Ge2MoN4 in P63/mmc
functional: DFT-r2SCAN
volume: 11.5 Å3/atom

Ag₁₂Cu₄SbBr₁₅ in #42
functional: DFT-r2SCAN
crystallographic density Dx: 5.24 g cm⁻³
ΔE vs. competing phases: 95 meV/atom
cohesive energy (E_coh): 2.60 eV per atom

Be₁₁PdSe₁₂(10-11) in #150
functional: DFT-r2SCAN
remark: perhaps lowered by a distortion
surface energy σ: 0.09 J/m²

SrZn₃Te₄(110) in #121
functional: DFT-r2SCAN
surface energy σ: 0.24 J/m²

LiSr₂Mg₂ScN₄ in #11
functional: DFT-r2SCAN
volume: 14.5 Å3/atom

GeNb₃S₆ in #167
functional: r2SCAN+rVV10
magnetic moment per atom: 0.00 μB/atom

germanium arsenide in #15
functional: r2SCANh
volume: 26.1 Å3/atom

HfTi2N3 in C2/c
functional: DFT-r2SCAN
crystallographic density Dx: 8.53 g cm⁻³
ΔE vs. competing phases: 33 meV/atom
cohesive energy (E_coh): 6.92 eV per atom
Fermi-level density of states: 0.41 per eV per atom

PtSc16Si15O56 in R-3m
functional: DFT-r2SCAN
crystallographic density Dx: 4.57 g cm⁻³
ΔE vs. competing phases: 73 meV/atom
cohesive energy (E_coh): 6.69 eV per atom

ordered In₀.₅Al₀.₅Te in #140, neutral Te monovacancy, at the Te-rich extreme
functional: r2SCAN+rVV10
E_f: 2.69 eV

Sr₂₃O₂₂(O₂)₂ in #123
functional: DFT-r2SCAN
ΔHf: -2.77 eV per atom

Cs₉K₃B₂₄O₄₀Br₄ in #160
functional: PBE0
calculated energy band gap: 7.07 eV

GeSi₄H₂I in #12
functional: r2SCAN+rVV10
ΔHf: -0.03 eV per atom

CdSb₂O₄ in #135
functional: DFT-r2SCAN
hydrogenic donor binding energy: 167.3 meV
donor Bohr radius: 4.7 angstrom
static dielectric constant for point-charge screening: 9.8

Mn3TiN4 in I-42m, neutral N vacancy, N-rich
functional: DFT-r2SCAN
E_f: 2.19 eV

Y₃B₁₂Se₂ in #139
functional: DFT-r2SCAN
volume: 13.2 Å3/atom

La₂CuGaO₆ in #14
functional: DFT-r2SCAN
magnetic moment per atom: 0.00 μB/atom

LiHg₂Cd₈RuS₁₂ in #1
functional: r2SCAN+rVV10
crystallographic density Dx: 5.15 g cm⁻³
ΔE vs. competing phases: 139 meV/atom
cohesive energy (E_coh): 2.99 eV per atom

Sm₄LuAg₈In₃ in #221
functional: DFT-r2SCAN
crystallographic density Dx: 9.23 g cm⁻³
Fermi-level density of states: 0.549 per eV per atom

Ba₂NdBiO₆ in #14
functional: DFT-HSE06
remark: 4f levels left out
calculated energy band gap: 3.55 eV

Ga₃CrO₆ in #38
functional: r2SCAN+U
volume: 10.5 Å3/atom

KV₄S₈(10-17) in #160
functional: DFT-r2SCAN
surface energy σ: 0.18 J/m²

pyrite-type rhodium ditelluride(110)
functional: r2SCAN+rVV10
surface energy σ: 0.78 J/m²

Zn20Ge2Si18AsN39 in P1
functional: DD-RSH-CAM with spin-orbit coupling
calculated energy band gap: 3.74 eV